Calculated properties

| Compound | Case | Theory | Remark | Reactant adsorption energy (negative if bound) [eV] | Reaction energy from separated reactants to separated products [eV] | net energy change from isolated reactants to isolated products at the most favorable site examined [eV] | Reaction energy ΔEr before product desorption, referenced to the separated reactants [eV] | Energy required to desorb the gaseous product [eV] |
|---|---|---|---|---|---|---|---|---|
| low-cristobalite SiO2(101) carrying 4.9 single (Q³) SiOH groups per 100 Å² | reaction O-H* + SiMe2Cl2 → O-SiMe2Cl* + HCl (first ligand exchange), periodic cell with a 1.63 nm² cross section | HSE06-D3(BJ)//r2SCAN+rVV10 | not checked against measurements | -0.64 | -0.43 | -0.60 | -0.67 | 0.24 |